Calculated properties

Compound  Symmetry  experiment  Method  E$_{form}$ [eV atom⁻¹]
La3BiO4F4  P-43m  -  r2SCAN meta-GGA  -3.54
monoclinic CeP$_5$  P2$_1$/m  -  r2SCAN meta-GGA  -0.65
D022 titanium trialuminide  I4/mmm  formation enthalpy -34 kcal/mol  GGA-PBEsol  -0.40
monoclinic La$_2$WO$_6$  P2/c  La2WO6 (phase not stated): formation enthalpy -2807 kJ/mol  r2SCAN meta-GGA  -3.25